Calculated properties

We ran r²SCAN on Y<sub>2</sub>ScCu<sub>2</sub> (P4/mbm) and found that its shortest Cu–Cu distance is 2.72 Å, its shortest Y–Cu bond length is 2.94 Å and its shortest Sc–Cu bond length is 3.05 Å.

We ran r²SCAN on Pd4Pt3Cu2 (C2/m) and found that its shortest Pd–Cu bond length is 2.64 Å, its shortest Pt–Cu bond length is 2.64 Å, its shortest Pt–Pt distance is 2.68 Å and its shortest Pd–Pt bond length is 2.69 Å.

We ran r²SCAN on Ca2SiO3(OH)2 (Pbca) and found that its shortest H–O bond length is 0.97 Å, its shortest Si–O bond length is 1.61 Å and its shortest Ca–O bond length is 2.26 Å.

We ran r²SCAN+rVV10 on LiBiMgBr<sub>6</sub> (P-31c) and found that its shortest Mg–Br bond length is 2.68 Å, its shortest Li–Br bond length is 2.79 Å and its shortest Bi–Br bond length is 2.86 Å.